SnNbRu2 in I4/mmm, No. 139, (114)-oriented surface / r2SCAN / E_vac − E_F 4.14 eV
Ga13Co3Cs2 in Pmma, No. 51 / r2SCAN+rVV10 / magnetization M 0.00 μB per atom
Mo12Ge11Si13H in Pm, no spin / r2SCAN / V/N 14.5 A^3/atom
Y3DyS6 in P2_1/m, No. 11 / HSE06 (remark: 4f levels left out) / calculated smallest direct gap 1.38 eV / bandgap calculated with spin–orbit coupling (SOC) 1.37 eV
HgBa3Na2Po2Te2 in P4/nmm, No. 129 / r2SCAN+rVV10 / shear modulus 12 GPa / Young modulus 32 GPa
AlPt2Sr2 in Immm, No. 71 / PBEsol / shear modulus 33 GPa / Young modulus 86 GPa
Zr4ScLa2S10 in C2/m, No. 12 / r2SCAN / mass density 4.61 g/cm^3 / decomposition energy ΔE_d (compound minus competing phases) 60 meV per atom / cohesive energy E_c 5.84 eV/atom / D(E_F) 0.28 per eV per atom
Al2MgO4 in Imma, No. 74 / r2SCAN / K_0 211 GPa [measured: Al2MgO4 (Fd-3m): bulk modulus = 196.2 GPa]
In12IrLa4 in Im-3m, No. 229 / r2SCAN / E_form -0.60 eV/atom
Nb4Ba4Cs5O16 in Cmmm, No. 65, compare: mixture / BEEF-vdW (remark: relaxed again to a b axis 19% longer than its try's) / formation energy calculated with the BEEF-vdW functional -2.521 eV/atom / Bayesian error estimate for the energy of formation (BEEF-vdW) 0.267 eV/atom / ensemble error estimate for the energy with respect to the mixture of competing phases 27 meV per atom / fraction of ensemble samples in which its formation from the competing phases is energetically favourable 0.00 %
SnNaP in P6_3mc, No. 186, ion: Na, by: vacancy, directions: 1 / a search for hops corrected in HSE06 (with a learned potential, which alone relaxed some or all structures) / HSE06 hybrid-functional diffusion barrier of sodium vacancies along the easiest route 0.39 eV
ZrTiO4 in I41/a / r2SCAN+U / magnetization M 0.00 μB per atom
Pd6LaLiB in P4/nmm, No. 129 / r2SCAN / E_form -0.63 eV/atom
La2In3Pb5 in Cmmm, (010) surface / r2SCAN / surface formation energy 0.31 J/m²
Sr2P7Br in P2_13, No. 198, interstitial hydrogen / the study of a defect (r2SCAN, against HSE06's band edges) / formation energy of H_i⁺ at the VBM 0.00 eV / ΔH_f of the defect at E_F = E_VBM + E_g/2 in its most favorable growth limit 1.41 eV
Sn3Na2B3N3Se4 in P321, No. 150 / r2SCAN+rVV10 / magnetization M 0.00 μB per atom